Computed values

compound; symmetry; case; method; remark; ²⁵Mg isotropic hyperfine coupling constant [MHz]; ²⁵Mg axial hyperfine parameter b (A∥ = a + 2b) [MHz]
MgO; Fm-3m; oxygen–magnesium divacancy (V_O–V_Mg), charge -1, spin 1/2, about C4v symmetry, nucleus: Mg with 5 O at 2.04 to 2.09 Å, with the most spin; r²SCAN on HSE06 geometries; the isotropic part lacks core polarization; -21.0; -2.22